{"formula": "nickel thiophosphate (NiPS₃)", "sg": "C2/m", "case": "temperature: 300", "xc": "Boltzmann equation in r2SCAN+rVV10", "remark": "without scattering by spins", "average κ_lat (r2SCAN+vdW, 300 K) [W/m·K]": 9.3, "r2SCAN BTE phonon thermal conductivity κph in the direction of poorest heat conduction at 300 K [W/m·K]": 2.28, "κL,max/κL,min at 300 K (r2SCAN, BTE)": 5.95}
{"formula": "zirconium sulfide Zr₃S₄", "sg": "R3m", "case": "nonmagnetic calculation", "xc": "r2SCAN", "theoretical density [g/cm3]": 4.71, "DOS at the Fermi level [per eV per atom]": 1.336}
{"formula": "ordered ScTe₀.₅S₀.₅", "sg": "P6₃/mmc", "xc": "r2SCAN", "modulus of rigidity (G) [GPa]": 51, "E [GPa]": 128}
{"formula": "bismuth tin selenide BiSnSe₂", "sg": "P4/mmm", "xc": "r2SCAN+rVV10", "volume per atom [Å³ per atom]": 27.7}
{"formula": "gold silicide Au₅Si₃", "sg": "Pnc2", "xc": "PBEsol", "theoretical density [g/cm3]": 12.50, "formation energy with respect to competing phases [meV per atom]": 22, "DOS at the Fermi level [per eV per atom]": 0.29}
{"formula": "Ag3Pb2Ge3As6", "sg": "I-43m", "case": "temperature: 300", "xc": "Boltzmann equation in r2SCAN", "mean relative phonon linewidth at 300 K (r2SCAN) [%]": 2.2}
{"formula": "lithium calcium nitride LiCaN", "sg": "P2₁/c", "case": "temperature: 300", "xc": "Boltzmann equation in the hybrid HSE06", "HSE06 lattice thermal conductivity κ_lat at 300 K, averaged over x, y and z [W/m·K]": 2.21, "lattice thermal conductivity along the least conductive direction at 300 K (BTE, HSE06) [W/m·K]": 1.80, "ratio of largest to smallest principal lattice thermal conductivity at 300 K from the phonon Boltzmann equation at the HSE06 level": 1.53, "mean relative phonon linewidth at 300 K (BTE, HSE06) [%]": 3.60, "relative coherence contribution to the lattice thermal conductivity at 300 K (BTE, HSE06) [%]": 31.51}
{"formula": "KTl3In4S8", "sg": "R-3m", "case": "temperature: 300", "xc": "Boltzmann equation in PET-MAD, on a structure that the potential relaxed and DFT didn't", "isotropic average of the lattice thermal conductivity κl at 300 K from MLP-based BTE calculations [W/m·K]": 1.03, "lattice thermal conductivity (LTC) along the highest-LTC direction, MLFF-based BTE, 300 K [W/m·K]": 1.11, "Boltzmann-transport lattice thermal conductivity κl along the poorest-conducting direction at 300 K from a machine-learned force field [W/m·K]": 0.87, "anisotropy factor κ_lat(max)/κ_lat(min) at T = 300 K from the BTE with MLIP force constants": 1.28, "Tr(κL)/3 of the isotope-pure crystal at 300 K from the phonon Boltzmann equation with an ML interatomic potential [W/m·K]": 1.03, "average fractional linewidth Γ/ω at T = 300 K from the phonon BTE with an ML potential [%]": 6.22}
{"formula": "monoclinic lanthanum oxyorthosilicate", "xc": "HSE06", "computed Eg [eV]": 6.23, "observed": "optical gap 4.94 eV (undoped, indirect-allowed Tauc plot, diffuse reflectance)"}
{"formula": "RbErSbF₇", "sg": "Cmcm", "xc": "r2SCAN+rVV10", "remark": "4f moments left out", "magnetic moment per atom [μB per atom]": 0.00}
{"formula": "cadmium beryllium telluride CdBe₂Te₃", "sg": "Cc", "xc": "r2SCAN+rVV10", "magnetic moment per atom [μB per atom]": 0.00}
{"formula": "cesium rubidium chromium telluride Cs₂Rb₈Cr₁₁Te₁₆", "sg": "Cm", "xc": "r2SCAN", "r2SCAN BTE mean free path Λ50 at 50% thermal conductivity accumulation at 300 K [nm]": 3.5, "Γ_4ph/Γ_total of heat-carrying phonons at 300 K (r2SCAN, BTE) [%]": 19.6}